Calculated properties

When the band of the antisymmetric C-H stretch of CH3 bonded to Si (6 modes per cell) at the reacting site after the step Si-H* + SiMe3(NMe2) → Si-SiMe3* + HNMe2 on Si(110) with 100% of its topmost atoms present as Si–H (one H each) (1.3 nm² per periodic cell) is calculated with DFT (PBEsol) (remark: not checked against measurements; the product may have lower forms; rough, from few k-points), the infrared intensity (per cell, summed over both in-plane directions) is 32 km/mol.
When the band of the rock of CH3 bonded to Si (mixed with the antisymmetric Si-C stretch of CH3 bonded to Si; the 4th highest in wavenumber of 4 such; one mode per cell) at the reacting site after the step O-H* + SiMe3Cl → O-SiMe2Cl* + CH4 on alpha-cristobalite SiO2 (101) surface carrying 4.9 × 10¹⁴ single silanols/cm² (1.6 nm² per periodic cell) is calculated with rev-vdW-DF2 (remark: not checked against measurements; the product may have lower forms), the infrared intensity (per cell, field normal to the surface) is 0.0 km/mol.